{"formula": "the Σ37 (750)[001] symmetric tilt grain boundary in bcc Ta", "xc": "LAK + Landauer transport", "remark": "the same calculation in r2SCAN missed its lab check", "resistance–area product (RA) [fΩ m²]": 0.582, "average probability of electron reflection [%]": 48.9, "Landauer–Büttiker conductance per unit area [×10¹⁵ S/m²]": 0.8403}
{"formula": "reaction MoH2Cp2* → MoH2(cyclo[CCHCHCHCH])(Cp)* + H* on Mo(110) precovered with 1.1 (Cp) per nm²", "case": "1.75 nm² cell", "xc": "harmonic transition-state theory on r2SCAN+rVV10//rev-vdW-DF2", "remark": "the same calculation in rev-vdW-DF2 missed its lab check on clean surfaces' barriers; may be too fast, as any rise to the separated fragments isn't counted", "log10 of the reactive sticking probability at 300 °C, assuming no blocking by the layer": 0.0}
{"formula": "monoclinic O2Zr", "case": "vacancy on the oxygen sublattice (V_O), on the O site with 3 Zr neighbours at a mean 2.09 Å, net spin 0 μB at charge +2 and 1 μB at charge +1", "xc": "HSE06 hybrid DFT", "offset ΔQ of the potential energy curve minima for charge states +2 and +1 [amu^½ Å]": 2.61, "maximum atomic displacement between charge states +2 and +1 [Å]": 0.21}
{"formula": "gaseous Rh(CO)(NH3)⁺", "case": "triplet, cation of: ammine(carbonyl)rhodium", "xc": "ωB97M-V//ωB97X-D3(BJ)", "remark": "the singlet is spin-contaminated, so the true gap may differ much; a ground state's spin is unsure", "E(singlet) − E(triplet) [eV]": 0.13}
{"formula": "gas-phase dissociative electron attachment e⁻ + InMe2(CH2Ph) → InMe2⁻ + CH2Ph", "xc": "PBE0-D3(BJ)//ωB97X-D3(BJ)", "remark": "not checked against measurements", "thermodynamic threshold (T = 0 K) [eV]": 0.98}
{"formula": "Si(110) with adsorbed H covering the rest of the surface", "case": "band of the Si-Cl stretch of Cl bonded to Si (one mode per cell) at the reacting site before the step SiH2Cl* → SiH* + HCl(g) (at two bonded surface atoms (Ge-SiH2Cl and Ge-H)), 1.3 nm² cell", "xc": "rev-vdW-DF2", "mean length of the bonds involved in the stretch [Å]": 2.083}
{"formula": "fragmentation of cyclo[C(CH2CH3)(SiCl2)CHCHCHCH] into EtCp and SiCl2 (all species adsorbed) on the (100) plane of delta-phase Ni2Si (Ni termination, axes ordered b < a < c)", "xc": "harmonic transition-state theory on rev-vdW-DF2", "remark": "this method missed its lab check on barriers", "log10 of the forward rate constant in s⁻¹ at 200 °C": 0.7, "log10 of the forward rate constant in s⁻¹ at 300 °C": 3.1, "log10 of the forward rate constant in s⁻¹ at 400 °C": 4.8, "log10 of the reverse rate coefficient in s⁻¹ per surface site at 300 °C, for unit coverages of the reacting species": 0.6}
{"formula": "gaseous Re(OH)2", "case": "name: dihydroxorhenium", "xc": "ωB97M-V//ωB97X-D3(BJ)", "remark": "a ground state's spin is unsure", "ΔE_elec (doublet − quartet) [eV]": 0.10, "electronic energy of the sextet state with respect to the quartet state [eV]": 0.41}
{"formula": "gaseous TaCl3(OEt)", "case": "name: trichloro(ethoxo)tantalum", "xc": "binary-encounter-Bethe (BEB) theory on Hartree-Fock orbitals with an ωB97M-V threshold", "remark": "not checked against measurements; Hartree-Fock's electronic state may differ from DFT's", "⟨σ_ion v⟩ for Maxwellian electrons at kT_e = 2 eV [m³/s]": 4.8e-16, "⟨σ_ion v⟩ for Maxwellian electrons at kT_e = 3 eV [m³/s]": 3.5e-15, "⟨σ_ion v⟩ for Maxwellian electrons at kT_e = 5 eV [m³/s]": 2.3e-14, "⟨σ_ion v⟩ for Maxwellian electrons at kT_e = 10 eV [m³/s]": 1.3e-13}
{"formula": "Ta((CH3)3CN) on the Al-terminated Al3Ta(110) surface", "xc": "optB88-vdW//rev-vdW-DF2", "remark": "the same calculation in rev-vdW-DF2 missed its lab check", "ΔEf [Ta(s), CH4(g), NH3(g), H2(g) reference] [eV]": 2.83}
{"formula": "antipolar orthorhombic (Pbca) HfO2 with Mn on 9.38% of the cation sites and compensating vacancies on 4.69% of the O sites", "case": "stress-free, one quasi-random Hf29Mn3O61 cell", "xc": "r2SCAN+rVV10", "remark": "not checked against measurements", "shortest cell edge in the pseudocubic setting [Å]": 5.011, "second-longest pseudocubic lattice parameter [Å]": 5.075, "longest pseudocubic lattice parameter [Å]": 5.170}
{"formula": "the gas-phase dissociative electron attachment e⁻ + InMe2(O2CH) → InMe2 + O2CH⁻", "xc": "r2SCAN-D4//ωB97X-D3(BJ)", "remark": "not checked against measurements", "thermodynamic threshold (T = 0 K) [eV]": 1.17}